cubic SnPtGe in No. 216, neutral vacant Ge site, supercell of 24 atoms; AM05; density of states within about 0.4 eV of the Fermi level 0.365 states/eV per atom
double perovskite MgLa2PtO6; HSE06; calculated widest gap near the Fermi level 3.969 eV; calculated gap between filled and empty levels 3.969 eV
cubic red copper oxide in No. 224, Sb dopant on a Cu site, 1 out of 16; PBEsol (remark: doubtful); substitution energy 0.85 eV
rhombohedral tantalum disulphide in No. 166, Zn dopant on a Ta site, 1 out of 8; HSE06+D3(BJ); density of states within about 0.4 eV of the Fermi level 0.278 states/eV per atom
Cu6InSi in Pmm2, neutral H interstitial, 32-atom cell; HSE06; density of states within about 0.4 eV of the Fermi level 0.212 states/eV per atom
Ru6IrAg in P4/mmm, neutral Ir-on-Ag antisite, 32-atom cell; r2SCAN; mean outward shift of the defect site's first shell of neighbours -0.044 Å; largest shift of a host atom 0.049 Å
rhombohedral MgScS2 in No. 166; PET-MAD-S 1.6 (machine-learned potential); energy of formation -1.85 eV per atom
monoclinic scandium orthoaluminate in No. 11, (010) face, 11.3 Å thin film; HSE06; mean distance to the nearest neighbour 1.825 Å; distance between the film's outermost nuclei 9.853 Å; shortest distance between two atoms 1.683 Å